DFT results

| Compound | System | Theory | Result |
|---|---|---|---|
| transition state of the gas-phase protolysis TaH3Cp2 + HCOOH → TaH3(HCOO)Cp + CpH | singlet pathway | ωB97X-D3(BJ) | Ta-C distance (breaking bond) 2.63 Å; Ta-C Mayer bond order (breaking bond) 0.75; H-O distance (breaking bond) 1.30 Å; H-O Mayer bond order (breaking bond) 0.32; distance between the Ta and O atoms of the bond being made 2.10 Å; MBO(Ta···O) for the bond being formed 0.54 |
| gas-phase Ta(CH₃)₃Cl₂ + Zn(C₂H₅)₂ ligand-exchange product complex before dissociation into Ta(C₂H₅)(CH₃)₂Cl₂ and Zn(C₂H₅)(CH₃) | S = 0 | ωB97X-D3(BJ) | r(Ta–C) of the scissile bond 4.68 Å; Mayer bond order for the tantalum–carbon bond that undergoes cleavage in the reaction 0.00; r(Zn–C) of the scissile bond 3.71 Å; Mayer bond order for the zinc–carbon bond that undergoes cleavage in the reaction 0.00; r(Ta–C) for the bond made in the reaction 2.14 Å; Ta-C Mayer bond order (bond formed by the reaction) 1.06 |
| the transition state of the gas-phase ligand exchange Ta(CH3)3Cl2 + SiH3N(CH3)2 → Ta(N(CH3)2)(CH3)2Cl2 + SiH3CH3 | singlet path | ωB97X-D3(BJ) | Ta-C distance (breaking bond) 2.41 Å; Ta-C Mayer bond order (breaking bond) 0.52; Si-N distance (breaking bond) 1.87 Å; Si-N Mayer bond order (breaking bond) 0.75; distance between the Ta and N atoms of the bond being made 2.23 Å; MBO(Ta···N) for the bond being formed 0.56 |
| gas-phase conversion of Ta(CH₃)₂(NH₂)Cl₂ to Ta(CH₃)(NH₂)₂Cl₂ via protonolysis by NH₃ with release of CH₄ | - | ωB97X-D3(BJ) | Ta–C bond distance (reacting bond, first reactant) 2.16 Å; MBO(Ta–C) for the reacting bond in the first reactant 1.08; q_Hirshfeld(Ta) in the first reactant 0.69 e; H–N bond length (reacting bond, second reactant) 1.01 Å; Mayer's bond order for the reacting hydrogen-nitrogen bond in the second-listed reactant 1.00 |